Simulation summary

VCoGa in P6_3/mmc, No. 194; r2SCAN; color coordinate L* 82; a* coordinate in CIELAB color space 2; color parameter b* 11; CIELAB chroma C* 11
CaGe in Cmcm, No. 63; r2SCAN; color coordinate L* 72; a* coordinate in CIELAB color space -2; color parameter b* -5; CIELAB chroma C* 5